Computed values

[HSE06 on r2SCAN geometries] amorphous In-Ga-Zn oxide (In:Ga:Zn = 1:1:2), O atom (bonded to 1 Ga and 3 Zn; 3.19 Å from the defect) at interstitial H (charge -1; as H on metal; nearest metals Zn at 1.7 Å, In at 2.1 Å, Zn at 2.3 Å, Ga at 2.6 Å and In at 3.2 Å) (remark: such values missed their lab check; a learned potential made the glass; usually not the lowest form at this charge; the sign means little, as η is near 1): NQCC C_Q for ¹⁷O = -1.66 MHz
[DFT (PBEsol)] polar o-ZrO2 with 3.12% of the cations replaced by Ca and 1.56% of the O sites left vacant as compensation, one Zr31CaO63 quasi-random supercell as a single-domain (111) film, equibiaxial strain of +2%, Voigt axes set with 1 on the long axis and 3 on the polarization vector counted from the fluorite structure (remark: not checked against measurements): effective piezoelectric coefficient d33,f of a clamped film along the film normal = 1.06 pm/V
[rev-vdW-DF2] cyclo-[C(CH2CH3)(SiH3)CHCHCHCH] on Si-terminated NiSi2(111): change in zero-point energy upon adsorption = 0 eV, Bader charge on the adsorbate (net) = -1.04 e, ΔΦ (after minus before adsorption) at one adsorbate per 1.15 nm² = -0.35 eV, highest harmonic vibrational frequency of the adsorbate = 3092 cm-1
[ωB97M-V//ωB97X-D3(BJ)] gaseous TiMeCl⁻, doublet, anion of: chloro(methyl)titanium (remark: a ground state's spin is unsure): ΔE_elec (quartet − doublet) = 0.20 eV
[binary-encounter-Bethe (BEB) theory on Hartree-Fock orbitals with an ωB97M-V threshold] gaseous SbO(OH), name: hydroxooxoantimony (remark: not checked against measurements): total cross section for ionization by electron impact at 12 eV = 0.244 Å², total cross section for ionization by electron impact at 15 eV = 0.978 Å², total cross section for ionization by electron impact at 20 eV = 2.46 Å², total cross section for ionization by electron impact at 30 eV = 4.68 Å², total cross section for ionization by electron impact at 50 eV = 6.57 Å², total cross section for ionization by electron impact at 70 eV = 7.08 Å²
[HSE06-D3(BJ)//r2SCAN+rVV10] Cl-Si(100) surface (2×1, 1 Cl on each dimer atom), etch step (*Ge)(*Si)(*SiCl)SiCl + HCl(g) → (*Ge)(*SiCl)SiCl2 + *SiH (HCl breaking the Si-Si back bond; Ge in place of one of the site's Si neighbours), lateral cell size: 1.18 nm² (remark: r2SCAN+rVV10 missed its lab check on barriers; a higher saddle may lie on the way): activation energy from the adsorbed state = 1.73 eV, E(TS) − E(separated reactants) = 1.57 eV, Ea (reverse) = 1.39 eV, effective barrier (largest energy rise from an earlier to a later state along the pathway) = 1.73 eV
[hybrid DFT (HSE06)] monoclinic hafnium dioxide (P21/c), In_{Hf}-v_{O} associate, charge 0, spin 1/2, on the O site with 3 Hf at a mean 2.08 Å, about C1 symmetry, nucleus: O with 3 Hf at 2.14 to 2.21 Å and 1 In at 2.19 Å, 2.19 Å from the atom with the most spin (remark: this charge is never the stable one): ¹⁷O principal hyperfine coupling constant (smallest in magnitude) = -28.4 MHz, principal component of A(¹⁷O) with the second-largest magnitude = -28.6 MHz, principal component of A(¹⁷O) with the largest absolute value = -44.9 MHz, core correction A1c to the ¹⁷O Fermi-contact hyperfine coupling = 4.09 MHz
[r2SCAN+rVV10//rev-vdW-DF2] Cl atom transfer from adsorbed WCl3 to the Si-terminated (112) surface of tetragonal WSi2, leaving WCl2* (remark: this method puts whole depositions too far uphill): ΔE of reaction with adsorbates at infinite separation = -0.47 eV